First-principles data

According to DFT (r2SCAN), marcasite-type ruthenium dinitride (remark: metallic, and in good metals electrons carry most of the heat) has an electronic thermal conductivity by Wiedemann Franz at 300 K of 23 W/(m K), a bulk over shear modulus of 1.72, a longitudinal sound speed of 8.32 km/s, a transverse sound speed of 4.76 km/s, a mean sound speed of 5.29 km/s, a Debye temperature of 758 K and a minimum lattice thermal conductivity of 2.3 W/(m K).

At the DFT (r2SCAN) level, Ir2MnGa [P4/mmm, tetragonal] shows a calculated band gap with spin-orbit coupling of 0.00 eV.

At the r2SCAN+rVV10 level, C17H14ClIO2S [P-1] shows an energy of formation of -0.09 eV/atom.

At the r2SCAN+rVV10 level, C13H12O2 [P-1, triclinic] shows a mean electron mass of 2.30 m_e.

According to r2SCAN+rVV10, struvite-type RbMgAsO4·6H2O has an electron mass (along a) of 0.50 m_e, an electron mass (along c) of 0.51 m_e and an electron mass (along b) of 0.53 m_e.

According to r2SCAN+U, FrTiVF6 [Imma, orthorhombic] has a mean Bader basin volume (Fr) of 42.2 Å³, a mean Bader basin volume (Ti) of 8.1 Å³, a mean Bader basin volume (V) of 10.2 Å³ and a mean Bader basin volume (F) of 15.0 Å³.

According to DFT (r2SCAN), Ti4TaNb2 [P-1, triclinic] has an elastic constant (C45) of -2.5 GPa, an elastic constant (C46) of 5.3 GPa and an elastic constant (C56) of 5.2 GPa.

According to hybrid DFT (HSE06), Sr2CrSbO6 [Fm-3m] has a calculated band gap of 3.19 eV.

At the DFT (r2SCAN) level, Mn4GaSiC2 [P-6m2] shows an interband ε2 (3 eV) of 15 and an interband ε2 (5 eV) of 13.

According to DFT (r2SCAN), BaCu5P3 [Cmcm] has a wavelength (dip in reflectance) of 720 nm and a reflectance (dip in reflectance) of 31 %.

At the DFT (r2SCAN) level, thallium selenate (Tl2SeO4) [P2_12_12_1, orthorhombic] shows a field gradient Vzz (Se) of 0.81 ×10²¹ V/m² and a field gradient's asymmetry (Se) of 0.93.

According to DFT (r2SCAN), Sc3Cu2Zn3 [P-62m] has a quadrupole coupling size (Cu) of 16.0 MHz, a highest NQR line (Cu) of 7.98 MHz, a field gradient Vzz (Zn) of 5.13 ×10²¹ V/m², a field gradient's asymmetry (Zn) of 0.68, a quadrupole coupling size (Zn) of 15.1 MHz and a highest NQR line (Zn) of 4.22 MHz.

At the DFT (r2SCAN) level, ScPdSn2 [I4/mmm] shows an absorption of a small sphere in water (400 to 700 nm) of 14 μm²/μm³ and an absorption of a small sphere in water (700 to 1350 nm) of 3.4 μm²/μm³.

According to DFT (r2SCAN), Mg2Ga4Ge [I4/mmm, tetragonal] has an absorption of a small sphere in water (400 to 700 nm) of 7.2 μm²/μm³ and an absorption of a small sphere in water (700 to 1350 nm) of 2.6 μm²/μm³.

At the DFT (r2SCAN) level, SrCa2Ga2 [C2/m] shows a plasma frequency of 2.48 eV, a rms Fermi velocity of 3.66 ×10⁵ m/s, a resistivity times mean free path of 31.5 ×10⁻¹⁶ Ω m², a lowest plasma frequency of 2.25 eV, a highest plasma frequency of 2.83 eV and a resistivity times mean free path along best axis of 24.3 ×10⁻¹⁶ Ω m².

At the r2SCAN+U level, MgCrP4O12 [C2/c, monoclinic] shows a site moments (Cr) of 3.15 μB.

According to DFT (r2SCAN), Sc2Sn3 [Fdd2, orthorhombic] has a reflectance (450 nm) of 59 %, a reflectance (550 nm) of 58 %, a reflectance (633 nm) of 59 % and a reflectance (650 nm) of 60 %.

At the r2SCAN+rVV10 level, C13H15NO3 [Cc, monoclinic] shows a mean electron mass of 28.00 m_e.

According to DFT (r2SCAN), Ca2Ag4Zn3Ga [P-4m2, tetragonal] has a bulk modulus of 65 GPa.

At the DFT (r2SCAN) level, Rb3CdF6 [P21/c] shows a states at the Fermi level of 0.83 per eV per atom.

According to DFT (r2SCAN), Lu(IO3)3 [P2_1/c, monoclinic] has a mean Bader charge (Lu) of 2.32 e, a mean Bader charge (I) of 2.74 e and a mean Bader charge (O) of -1.17 e.

According to r2SCAN+rVV10, K4NdDy3Te8 [R-3m, rhombohedral] has a mean electron mass of 0.52 m_e.

At the r2SCAN+rVV10 level, SrCaCuZn [R3m] shows a mean Bader charge (Sr) of 1.08 e, a mean Bader charge (Ca) of 0.89 e, a mean Bader charge (Cu) of -1.09 e and a mean Bader charge (Zn) of -0.88 e.

At the DFT (r2SCAN) level, HfRhGe [Pnma, orthorhombic] shows an electrons per atom (filled shells, Ge 4p) of 3.0 and a band centre from the Fermi level (filled shells, Ge 4p) of -3.78 eV.